Relaxed structures from a DFT study of Ge on Al's site next to Ge on Al's site in Al2O3 (R-3c)

They can include metastable forms and reference structures, such as a clean host or a free molecule. Learned potentials proposed many of the starting structures, and made any amorphous part.

A periodic cell (Al74Ge2O114, charge +2), relaxed in HSE06:
190
Lattice="4.7529 10.9763 -4.3267 7.1293 -9.6043 -4.3267 -11.8822 -1.372 -4.3267" pbc="T T T"
O -0.729 -1.488 -11.899
O 1.646 0.11 -11.899
O -0.924 1.364 -11.895
Al -0.004 -0.007 -11.052
Al 0.01 -2.744 -10.574
Al -2.38 1.371 -10.572
Al 2.375 1.371 -10.566
O -1.632 -5.389 -9.746
O -3.818 -4.123 -9.743
O 0.921 -4.119 -9.732
O -1.647 -2.868 -9.732
O 3.105 -2.856 -9.732
O -4.028 -1.264 -9.733
O 0.728 -1.26 -9.734
O 5.48 -1.262 -9.734
O -1.456 -0.001 -9.733
O 3.297 0.002 -9.735
O -4.03 1.259 -9.735
O 0.727 1.261 -9.733
O 5.478 1.261 -9.739
O -1.649 2.854 -9.736
O 3.103 2.856 -9.736
O -3.833 4.114 -9.733
O 0.922 4.116 -9.739
O -1.648 5.373 -9.736
Al -4.765 -5.461 -8.875
Al 0.035 -5.486 -8.867
Al -2.377 -1.368 -8.895
Al 2.377 -1.374 -8.9
Al 7.128 -1.369 -8.899
Al -4.75 2.745 -8.895
Al -0.004 2.745 -8.903
Al 4.755 2.744 -8.902
Al -2.375 6.852 -8.887
Al -4.766 -8.251 -8.382
Al -2.387 -4.097 -8.389
Al 2.383 -4.111 -8.41
Al -4.742 0.003 -8.418
Al -0.007 -0.004 -8.415
Al 4.758 -0.004 -8.418
Al 9.505 0.007 -8.417
Al -2.378 4.115 -8.413
Al 2.377 4.124 -8.417
Al -4.751 8.224 -8.401
O -0.928 -9.598 -7.583
O -3.107 -8.341 -7.584
O -0.731 -6.752 -7.58
O -5.473 -6.747 -7.583
O -3.295 -5.489 -7.584
O 1.458 -5.488 -7.568
O -5.482 -4.223 -7.572
O -0.732 -4.235 -7.578
O 4.029 -4.226 -7.568
O -3.113 -2.627 -7.57
O 1.646 -2.632 -7.57
O 6.405 -2.635 -7.569
O -5.688 -1.359 -7.565
O -0.925 -1.376 -7.573
O 3.828 -1.364 -7.56
O 8.582 -1.366 -7.577
O -3.105 -0.112 -7.573
O 1.645 -0.114 -7.57
O 6.401 -0.113 -7.571
O -5.477 1.482 -7.573
O -0.72 1.482 -7.56
O 4.028 1.484 -7.572
O 8.778 1.484 -7.571
O -3.298 2.744 -7.57
O 1.455 2.748 -7.569
O 6.208 2.743 -7.569
O -5.485 4.001 -7.566
O -0.726 4.005 -7.572
O 4.019 3.998 -7.559
O 8.781 4.005 -7.572
O -7.862 5.595 -7.57
O -3.104 5.599 -7.57
O 1.649 5.601 -7.569
O -5.677 6.857 -7.571
O -0.921 6.862 -7.568
O -3.105 8.122 -7.571
Al 2.376 1.371 -6.801
Al -7.129 -6.861 -6.73
Al -2.378 -6.859 -6.726
Al 2.382 -6.859 -6.722
Al -4.756 -2.743 -6.723
Al -0.007 -2.746 -6.732
Al 4.754 -2.742 -6.73
Al 9.509 -2.691 -6.734
Al -7.08 1.372 -6.716
Al -2.38 1.37 -6.734
Al 7.135 1.368 -6.735
Al -4.75 5.488 -6.728
Al -0.002 5.495 -6.74
Al 4.754 5.492 -6.739
Al -2.377 9.604 -6.732
Al -2.384 -1.374 -6.253
Al 2.366 -1.392 -6.26
Al 7.129 -1.371 -6.256
Al 4.778 2.743 -6.264
Al -0.018 2.757 -6.265
Al 2.375 6.874 -6.259
Al 2.377 -9.605 -6.247
Al -4.754 -5.487 -6.239
Al 0.001 -5.487 -6.237
Al 4.742 -5.477 -6.245
Al -7.126 -1.399 -6.225
Ge -9.495 2.764 -6.239
Al -4.741 2.751 -6.248
Al -2.378 6.86 -6.247
Al 7.131 6.853 -6.247
O 3.102 -8.118 -5.407
O 0.919 -6.859 -5.406
O 5.683 -6.852 -5.402
O -1.649 -5.6 -5.409
O 3.102 -5.598 -5.405
O 7.874 -5.587 -5.436
O -8.778 -4.004 -5.406
O -4.024 -4.004 -5.41
O 0.727 -4.001 -5.408
O 5.484 -4.004 -5.406
O -6.209 -2.752 -5.404
O -1.456 -2.741 -5.409
O 3.299 -2.739 -5.403
O -8.781 -1.477 -5.415
O -4.034 -1.483 -5.412
O 0.728 -1.478 -5.406
O 5.488 -1.492 -5.409
O -6.425 0.117 -5.413
O -1.661 0.11 -5.413
O 3.115 0.125 -5.401
O -8.613 1.373 -5.435
O -3.838 1.372 -5.408
O 0.929 1.363 -5.393
O 5.669 1.37 -5.405
O -6.41 2.626 -5.409
O -1.648 2.629 -5.404
O 3.09 2.632 -5.4
O -4.027 4.228 -5.404
O 0.726 4.224 -5.406
O 5.468 4.225 -5.393
O -1.455 5.484 -5.407
O 3.301 5.5 -5.409
O 0.734 6.739 -5.396
O 5.48 6.751 -5.407
O 3.106 8.35 -5.412
O 0.92 9.604 -5.411
Al 4.741 -8.231 -4.559
Al -2.377 -4.113 -4.57
Al 2.375 -4.116 -4.565
Al -4.752 -0.004 -4.566
Al -0.045 -0.028 -4.574
Al 4.799 -0.024 -4.571
Al -2.382 4.112 -4.567
Al 2.372 4.158 -4.628
Al 4.751 8.239 -4.569
Al -9.524 -0.024 -4.543
Al 2.377 -6.858 -4.083
Al 0.002 -2.753 -4.086
Al -4.754 -2.744 -4.082
Al 4.745 -2.75 -4.083
Al -7.109 1.373 -4.053
Al -2.392 1.373 -4.09
Ge 2.381 1.356 -4.107
Al -0.03 5.492 -4.097
Al 4.77 5.51 -4.096
O -5.485 -1.256 -3.251
O 1.476 0.005 -3.257
O -0.728 1.246 -3.251
O 4.009 1.284 -3.258
O 1.629 2.845 -3.259
O 1.647 -5.377 -3.242
O -0.922 -4.116 -3.246
O 3.831 -4.116 -3.242
O -3.104 -2.854 -3.245
O 1.65 -2.853 -3.243
O -0.716 -1.256 -3.242
O 4.025 -1.247 -3.246
O -3.298 -0.001 -3.247
O -5.474 1.262 -3.243
O -3.099 2.857 -3.239
O -0.915 4.112 -3.242
O 3.813 4.1 -3.238
O 1.664 5.363 -3.236
Al -2.383 -1.371 -2.406
Al 2.389 -1.398 -2.383
Al -0.063 2.719 -2.395
Al -0.022 -0.006 -1.902
O 0.925 -1.364 -1.089
O -1.656 -0.105 -1.079
O 0.725 1.49 -1.093

A periodic cell (Al74Ge2O114), relaxed in HSE06:
190
Lattice="4.7529 10.9763 -4.3267 7.1293 -9.6043 -4.3267 -11.8822 -1.372 -4.3267" pbc="T T T"
O -0.733 -1.485 -11.887
O 1.648 0.116 -11.904
O -0.916 1.376 -11.906
Al -0.002 0.001 -11.065
Al 0.009 -2.741 -10.57
Al -2.379 1.373 -10.579
Al 2.376 1.372 -10.587
O -1.646 -5.366 -9.729
O -3.831 -4.102 -9.721
O 0.922 -4.116 -9.728
O -1.641 -2.85 -9.734
O 3.103 -2.86 -9.744
O -4.013 -1.258 -9.745
O 0.734 -1.253 -9.731
O 5.478 -1.258 -9.742
O -1.453 0.001 -9.742
O 3.295 0.001 -9.742
O -4.018 1.263 -9.735
O 0.729 1.262 -9.742
O 5.47 1.263 -9.731
O -1.653 2.859 -9.744
O 3.104 2.854 -9.742
O -3.829 4.112 -9.731
O 0.924 4.107 -9.731
O -1.65 5.376 -9.728
Al -4.763 -5.47 -8.877
Al 0.001 -5.488 -8.891
Al -2.374 -1.373 -8.893
Al 2.388 -1.38 -8.914
Al 7.128 -1.369 -8.893
Al -4.741 2.742 -8.885
Al -0.013 2.738 -8.914
Al 4.754 2.759 -8.914
Al -2.378 6.859 -8.891
Al -4.75 -8.218 -8.408
Al -2.373 -4.119 -8.412
Al 2.37 -4.116 -8.415
Al -4.746 -0.008 -8.405
Al -0.014 0.008 -8.425
Al 4.753 -0.015 -8.425
Al 9.506 0.005 -8.412
Al -2.374 4.122 -8.415
Al 2.389 4.124 -8.425
Al -4.767 8.228 -8.408
O -0.925 -9.606 -7.577
O -3.101 -8.345 -7.577
O -0.728 -6.755 -7.58
O -5.486 -6.749 -7.554
O -3.297 -5.483 -7.56
O 1.455 -5.488 -7.572
O -5.485 -4.238 -7.565
O -0.724 -4.232 -7.573
O 4.006 -4.219 -7.567
O -3.08 -2.639 -7.567
O 1.641 -2.626 -7.58
O 6.4 -2.624 -7.574
O -5.59 -1.432 -7.587
O -0.915 -1.366 -7.575
O 3.83 -1.397 -7.608
O 8.578 -1.347 -7.567
O -3.096 -0.114 -7.574
O 1.65 -0.096 -7.573
O 6.393 -0.109 -7.575
O -5.434 1.502 -7.562
O -0.749 1.498 -7.608
O 4.011 1.477 -7.573
O 8.78 1.49 -7.573
O 1.467 2.735 -7.573
O 6.206 2.735 -7.58
O -3.281 2.756 -7.567
O -5.478 4.006 -7.568
O -0.719 4.008 -7.58
O 4.048 4.016 -7.608
O 8.778 4.005 -7.572
O -7.847 5.602 -7.565
O -3.104 5.6 -7.572
O 1.65 5.592 -7.575
O -5.671 6.856 -7.554
O -0.927 6.859 -7.573
O -3.11 8.123 -7.58
O -7.539 -0.12 -7.531
Al -7.132 -6.86 -6.729
Al -2.375 -6.859 -6.738
Al 2.377 -6.858 -6.729
Al -4.722 -2.769 -6.73
Al -0.01 -2.748 -6.728
Al 4.757 -2.743 -6.734
Al 9.511 -2.705 -6.73
Al -7.074 1.408 -6.709
Al -2.379 1.368 -6.734
Al 7.137 1.366 -6.728
Al -4.752 5.486 -6.729
Al 0.001 5.499 -6.728
Al 4.749 5.492 -6.734
Al -2.377 9.603 -6.738
Ge 2.376 1.372 -6.631
Al 0.001 -5.487 -6.253
Al 2.376 -1.423 -6.264
Al -0.044 2.769 -6.264
Al 4.796 2.77 -6.264
Al -2.377 6.859 -6.253
Al 2.369 -9.597 -6.243
Al -4.756 -5.498 -6.243
Al 4.734 -5.471 -6.246
Al -7.071 -1.368 -6.239
Al -2.376 -1.375 -6.248
Al 7.131 -1.37 -6.248
Al -9.539 2.793 -6.239
Al -4.73 2.752 -6.246
Al 7.124 6.836 -6.246
Al 2.373 6.861 -6.248
O 3.168 0.05 -5.52
O 0.835 1.348 -5.52
O 3.125 2.719 -5.52
O 3.103 -8.119 -5.401
O 0.925 -6.858 -5.418
O 5.662 -6.853 -5.407
O -1.65 -5.602 -5.416
O 3.099 -5.601 -5.404
O 7.836 -5.575 -5.356
O -8.779 -4.018 -5.407
O -4.025 -4.014 -5.408
O 0.725 -4.012 -5.409
O 5.474 -3.999 -5.402
O -6.201 -2.752 -5.402
O -1.46 -2.756 -5.418
O 3.294 -2.759 -5.407
O -8.778 -1.478 -5.441
O -4.014 -1.491 -5.394
O 0.72 -1.503 -5.425
O 5.484 -1.49 -5.415
O -6.37 0.117 -5.356
O -1.657 0.112 -5.415
O -8.59 1.37 -5.441
O -3.824 1.375 -5.402
O 5.694 1.376 -5.425
O -6.39 2.639 -5.407
O -1.66 2.643 -5.407
O -4.024 4.233 -5.404
O 0.714 4.244 -5.425
O 5.495 4.232 -5.407
O -1.461 5.494 -5.409
O 3.301 5.495 -5.415
O 5.479 6.74 -5.402
O 0.719 6.758 -5.418
O 3.092 8.338 -5.394
O 0.912 9.609 -5.408
Al 4.752 -8.231 -4.564
Al -2.379 -4.118 -4.567
Al 2.367 -4.126 -4.558
Al -9.506 0 -4.581
Al -4.733 0 -4.55
Al -0.014 -0.027 -4.573
Al 4.783 0.002 -4.573
Al -2.381 4.129 -4.558
Al 2.359 4.142 -4.573
Al 4.742 8.215 -4.55
Al 2.379 -6.865 -4.088
Al -4.758 -2.746 -4.085
Al -0.012 -2.746 -4.078
Al 4.747 -2.742 -4.086
Al -7.119 1.363 -4.081
Al -2.372 1.376 -4.086
Al 0.003 5.499 -4.078
Al 4.753 5.483 -4.086
Ge 2.376 1.372 -3.701
O -0.823 -1.303 -3.26
O 4.018 -1.251 -3.258
O -0.717 1.262 -3.258
O 3.827 4.106 -3.258
O 1.659 5.48 -3.26
O 1.65 -5.397 -3.24
O -0.928 -4.122 -3.247
O 3.831 -4.119 -3.241
O -3.123 -2.873 -3.24
O 1.641 -2.906 -3.236
O -5.478 -1.263 -3.233
O 1.288 -0.271 -3.204
O -3.305 0.009 -3.238
O -5.479 1.266 -3.227
O -3.107 2.858 -3.241
O 1.497 3.136 -3.204
O -0.961 4.148 -3.236
Al -2.414 -1.386 -2.403
Al 2.379 -1.438 -2.382
Al -0.059 2.775 -2.382
Al -0.026 -0.053 -1.913
O -1.66 -0.114 -1.076
O 0.732 1.481 -1.115
O 0.909 -1.402 -1.029

A periodic cell (Al74Ge2O114, charge -2), relaxed in HSE06:
190
Lattice="4.7529 10.9763 -4.3267 7.1293 -9.6043 -4.3267 -11.8822 -1.372 -4.3267" pbc="T T T"
O -0.724 -1.47 -11.898
O 1.65 0.104 -11.904
O -0.931 1.37 -11.9
Al 0 0.004 -11.052
Al 0.002 -2.735 -10.561
Al -2.376 1.381 -10.573
Al 2.391 1.368 -10.584
O -1.651 -2.729 -9.755
O 0.737 1.269 -9.754
O 3.104 2.858 -9.757
O -1.477 -5.055 -9.709
O -3.829 -4.109 -9.731
O 0.965 -4.089 -9.721
O 3.115 -2.846 -9.734
O 5.478 -1.259 -9.735
O -4.015 -1.247 -9.744
O 0.737 -1.248 -9.735
O -1.444 0.031 -9.733
O 3.297 -0.005 -9.731
O -4.01 1.263 -9.734
O 5.478 1.257 -9.726
O -1.652 2.858 -9.729
O -3.829 4.112 -9.729
O 0.924 4.107 -9.749
O -1.655 5.379 -9.719
Al 0.043 -5.472 -8.887
Al -4.802 -5.449 -8.872
Al 2.381 -1.364 -8.887
Al 7.124 -1.369 -8.89
Al -2.372 -1.327 -8.891
Al -4.742 2.735 -8.891
Al 0.004 2.741 -8.893
Al 4.745 2.744 -8.895
Al -2.376 6.857 -8.887
Al -4.802 -8.226 -8.403
Al -2.329 -4.077 -8.418
Al 2.378 -4.097 -8.411
Al -4.755 -0.021 -8.401
Al 0.018 0.012 -8.404
Al 4.743 0.008 -8.398
Al 9.508 0 -8.407
Al -2.37 4.12 -8.406
Al 2.375 4.104 -8.421
Al -4.759 8.21 -8.411
O -3.101 -8.343 -7.618
O -0.728 -6.761 -7.619
O -3.292 -5.493 -7.607
O 1.46 -5.485 -7.574
O -5.49 -4.244 -7.562
O 3.993 -4.212 -7.56
O -3.066 -2.635 -7.561
O 1.649 -2.624 -7.569
O 6.393 -2.625 -7.574
O -5.555 -1.465 -7.593
O -0.907 -1.353 -7.559
O 3.839 -1.391 -7.598
O 8.577 -1.341 -7.569
O -7.474 -0.155 -7.55
O -3.093 -0.108 -7.57
O 1.658 -0.108 -7.578
O 6.396 -0.107 -7.572
O -5.412 1.5 -7.568
O -0.741 1.493 -7.597
O 4.024 1.498 -7.585
O 8.773 1.486 -7.571
O 1.447 2.74 -7.59
O 6.21 2.745 -7.58
O -3.276 2.756 -7.564
O -5.468 4.011 -7.572
O -0.729 4.013 -7.581
O 4.041 4.024 -7.617
O 8.762 4.003 -7.561
O -7.829 5.623 -7.586
O -3.105 5.598 -7.566
O 1.65 5.595 -7.589
O -5.663 6.86 -7.552
O -0.927 6.853 -7.577
O -3.103 8.113 -7.572
O -0.91 -9.639 -7.532
O -5.515 -6.754 -7.511
O -0.701 -4.207 -7.518
Al -2.37 -6.863 -6.763
Al -7.148 -6.862 -6.712
Al 2.363 -6.866 -6.728
Al -4.706 -2.781 -6.727
Al 0.011 -2.732 -6.71
Al 4.748 -2.736 -6.727
Al 9.53 -2.706 -6.738
Al -7.069 1.378 -6.739
Al -2.364 1.375 -6.729
Al 7.125 1.377 -6.723
Al -4.749 5.492 -6.721
Al 0.002 5.492 -6.733
Al 4.747 5.485 -6.736
Al -2.369 9.587 -6.713
Al 2.382 1.38 -6.644
Al -0.004 -5.477 -6.252
Al 2.38 -1.364 -6.256
Al -4.731 2.746 -6.251
Al 0.006 2.755 -6.253
Al 4.748 2.757 -6.257
Al 2.36 -9.606 -6.243
Al -4.763 -5.513 -6.246
Al 4.715 -5.474 -6.242
Al -7.051 -1.368 -6.243
Al -2.36 -1.378 -6.248
Al 7.138 -1.368 -6.247
Al 7.121 6.84 -6.247
Al -2.376 6.861 -6.246
Al 2.369 6.855 -6.248
Ge -9.57 2.749 -6.021
O 3.181 0.065 -5.503
O 0.847 1.337 -5.481
O 3.096 2.737 -5.511
O 3.076 -8.129 -5.398
O 0.91 -6.86 -5.423
O 5.558 -6.917 -5.428
O -1.654 -5.606 -5.428
O 3.081 -5.601 -5.403
O 7.5 -5.605 -5.359
O -8.778 -4.036 -5.4
O -4.017 -4.03 -5.418
O 0.731 -4.01 -5.392
O 5.427 -3.981 -5.393
O -6.188 -2.764 -5.399
O -1.454 -2.752 -5.405
O 3.277 -2.74 -5.401
O -8.771 -1.54 -5.425
O -3.984 -1.514 -5.384
O 0.719 -1.5 -5.413
O 5.489 -1.489 -5.412
O -6.264 0.059 -5.363
O -1.657 0.11 -5.41
O -8.401 1.069 -5.421
O -3.809 1.376 -5.401
O 5.7 1.38 -5.43
O -6.387 2.629 -5.419
O -1.648 2.644 -5.408
O -4.021 4.232 -5.408
O 5.516 4.235 -5.441
O 0.71 4.269 -5.446
O -1.472 5.499 -5.41
O 3.313 5.505 -5.43
O 5.486 6.745 -5.406
O 0.7 6.78 -5.449
O 3.089 8.334 -5.395
O 0.912 9.609 -5.405
Al 4.714 -8.256 -4.562
Al -2.371 -4.127 -4.568
Al 2.366 -4.115 -4.557
Al -9.504 -0.061 -4.579
Al -0.008 -0.011 -4.574
Al 4.762 0.005 -4.582
Al -2.385 4.127 -4.562
Al 4.744 8.217 -4.551
Al -4.69 -0.022 -4.547
Al 2.369 4.158 -4.537
Al 2.365 -6.862 -4.085
Al -4.754 -2.756 -4.083
Al -0.011 -2.74 -4.071
Al 4.732 -2.733 -4.085
Al -7.101 1.302 -4.102
Al -2.377 1.381 -4.088
Al -0.001 5.496 -4.092
Al 4.764 5.478 -4.099
Ge 2.352 1.43 -3.787
O 1.659 5.545 -3.355
O -0.925 -4.121 -3.251
O -0.825 -1.307 -3.251
O -3.134 2.857 -3.254
O 1.377 3.118 -3.297
O 3.906 4.063 -3.348
O 1.647 -5.387 -3.245
O 3.824 -4.12 -3.237
O -3.118 -2.877 -3.243
O 1.641 -2.895 -3.229
O -5.463 -1.283 -3.216
O 4.025 -1.267 -3.244
O 1.28 -0.252 -3.206
O -3.3 0.004 -3.234
O -0.751 1.247 -3.245
O -5.475 1.253 -3.227
O -1.008 4.155 -3.249
Al -2.412 -1.393 -2.396
Al 2.381 -1.419 -2.386
Al -0.12 2.77 -2.39
Al -0.03 -0.049 -1.916
O -1.667 -0.127 -1.07
O 0.721 1.479 -1.111
O 0.906 -1.405 -1.033

A periodic cell (Al74Ge2O114, charge +2), relaxed in DD-r2SCAN (32.2% exact exchange):
190
Lattice="4.7188 10.8976 -4.2966 7.0782 -9.5354 -4.2966 -11.797 -1.3622 -4.2966" pbc="T T T"
O -0.724 -1.477 -11.816
O 1.634 0.109 -11.816
O -0.915 1.354 -11.813
Al -0.004 -0.007 -10.974
Al 0.01 -2.724 -10.501
Al -2.362 1.361 -10.499
Al 2.358 1.361 -10.494
O -1.621 -5.355 -9.679
O -3.791 -4.094 -9.675
O 0.914 -4.09 -9.665
O -1.634 -2.848 -9.664
O 3.083 -2.836 -9.664
O -3.998 -1.256 -9.666
O 0.723 -1.252 -9.667
O 5.441 -1.254 -9.666
O -1.446 -0.002 -9.665
O 3.273 0.001 -9.667
O -4 1.25 -9.668
O 0.723 1.252 -9.665
O 5.439 1.252 -9.671
O -1.636 2.833 -9.669
O 3.081 2.834 -9.667
O -3.806 4.084 -9.666
O 0.915 4.086 -9.671
O -1.636 5.335 -9.668
Al -4.73 -5.424 -8.814
Al 0.033 -5.447 -8.806
Al -2.359 -1.359 -8.832
Al 2.36 -1.364 -8.838
Al 7.078 -1.36 -8.837
Al -4.715 2.725 -8.832
Al -0.003 2.725 -8.839
Al 4.721 2.724 -8.839
Al -2.358 6.802 -8.824
Al 2.366 -4.082 -8.352
Al -4.708 0.002 -8.36
Al -0.007 -0.004 -8.357
Al 4.725 -0.005 -8.361
Al 9.437 0.006 -8.36
Al -2.361 4.085 -8.355
Al 2.36 4.094 -8.359
Al -4.731 -8.192 -8.326
Al -2.369 -4.069 -8.332
Al -4.717 8.165 -8.343
O -0.92 -9.53 -7.53
O -3.084 -8.281 -7.53
O -5.433 -6.7 -7.53
O -0.726 -6.704 -7.528
O -3.27 -5.451 -7.531
O 1.448 -5.449 -7.516
O -5.443 -4.193 -7.519
O -0.727 -4.204 -7.525
O 4.001 -4.196 -7.516
O -3.091 -2.609 -7.518
O 1.635 -2.614 -7.517
O 6.359 -2.617 -7.516
O -0.917 -1.366 -7.521
O 3.802 -1.354 -7.507
O 8.522 -1.357 -7.524
O -5.647 -1.35 -7.512
O -3.082 -0.111 -7.521
O 1.633 -0.113 -7.516
O 6.355 -0.112 -7.518
O -5.439 1.47 -7.521
O -0.714 1.47 -7.507
O 3.999 1.472 -7.518
O 8.715 1.472 -7.518
O -3.273 2.724 -7.518
O 1.446 2.728 -7.515
O 6.164 2.723 -7.517
O -5.445 3.972 -7.513
O -0.721 3.976 -7.519
O 3.99 3.97 -7.506
O 8.718 3.976 -7.52
O -7.806 5.553 -7.517
O -3.081 5.558 -7.517
O 1.637 5.559 -7.516
O -5.635 6.807 -7.519
O -0.913 6.813 -7.516
O -3.083 8.064 -7.519
Al 2.36 1.36 -6.753
Al -7.077 -6.812 -6.682
Al -2.36 -6.81 -6.678
Al 2.365 -6.81 -6.675
Al -4.721 -2.723 -6.676
Al -0.006 -2.727 -6.685
Al 4.72 -2.723 -6.683
Al 9.441 -2.673 -6.686
Al -7.029 1.361 -6.669
Al -2.363 1.36 -6.687
Al 7.084 1.358 -6.688
Al -4.715 5.448 -6.681
Al -0.002 5.455 -6.692
Al 4.721 5.452 -6.691
Al -2.359 9.534 -6.684
Al 2.361 -9.536 -6.204
Al -4.719 -5.448 -6.197
Al 0.001 -5.448 -6.195
Al 4.708 -5.439 -6.203
Al -7.074 -1.388 -6.183
Al -2.367 -1.365 -6.21
Al 2.35 -1.382 -6.217
Al 7.079 -1.362 -6.213
Ge -9.426 2.743 -6.199
Al -4.707 2.731 -6.205
Al -0.017 2.736 -6.222
Al 4.743 2.723 -6.221
Al -2.36 6.811 -6.205
Al 2.359 6.824 -6.216
Al 7.08 6.804 -6.204
O 3.081 -8.061 -5.369
O 0.912 -6.81 -5.369
O 5.643 -6.803 -5.365
O -1.637 -5.56 -5.371
O 3.081 -5.557 -5.367
O 7.823 -5.547 -5.399
O -8.714 -3.976 -5.369
O -3.995 -3.977 -5.372
O 0.722 -3.973 -5.371
O 5.446 -3.977 -5.369
O -6.164 -2.733 -5.367
O -1.445 -2.722 -5.372
O 3.275 -2.72 -5.366
O -8.717 -1.465 -5.378
O -4.004 -1.472 -5.374
O 0.724 -1.466 -5.368
O 5.449 -1.481 -5.371
O -6.378 0.115 -5.375
O -1.648 0.108 -5.375
O 3.09 0.124 -5.36
O -8.554 1.367 -5.397
O -3.811 1.362 -5.37
O 0.925 1.355 -5.352
O 5.627 1.36 -5.367
O -6.364 2.608 -5.372
O -1.635 2.61 -5.366
O 3.069 2.612 -5.359
O -3.997 4.197 -5.366
O 0.722 4.192 -5.368
O 5.429 4.194 -5.356
O -1.445 5.444 -5.369
O 3.277 5.46 -5.371
O 0.73 6.691 -5.358
O 5.441 6.703 -5.369
O 3.084 8.289 -5.374
O 0.914 9.534 -5.373
Al 2.356 4.128 -4.596
Al 4.708 -8.172 -4.527
Al -2.36 -4.084 -4.538
Al 2.359 -4.087 -4.532
Al -9.455 -0.023 -4.511
Al -4.718 -0.004 -4.533
Al -0.044 -0.027 -4.541
Al 4.764 -0.025 -4.539
Al -2.365 4.083 -4.534
Al 4.718 8.18 -4.537
Al 2.36 -6.81 -4.055
Al -4.719 -2.724 -4.055
Al 0.003 -2.733 -4.058
Al 4.712 -2.731 -4.055
Ge 2.364 1.347 -4.08
Al -2.374 1.363 -4.062
Al -0.028 5.452 -4.069
Al 4.736 5.469 -4.068
Al -7.058 1.363 -4.027
O 1.635 -5.339 -3.219
O -0.915 -4.087 -3.223
O 3.805 -4.086 -3.219
O -3.082 -2.833 -3.223
O 1.638 -2.832 -3.221
O -5.446 -1.248 -3.228
O -0.71 -1.247 -3.219
O 3.996 -1.239 -3.224
O -3.273 -0.001 -3.224
O 1.469 0.009 -3.234
O -0.722 1.238 -3.229
O -5.435 1.253 -3.221
O 3.976 1.277 -3.235
O -3.077 2.836 -3.217
O 1.622 2.821 -3.233
O -0.906 4.082 -3.219
O 3.785 4.071 -3.213
O 1.652 5.321 -3.211
Al -2.365 -1.361 -2.388
Al 2.372 -1.387 -2.367
Al -0.061 2.7 -2.378
Al -0.021 -0.006 -1.89
O 0.918 -1.354 -1.081
O -1.643 -0.104 -1.072
O 0.721 1.479 -1.085
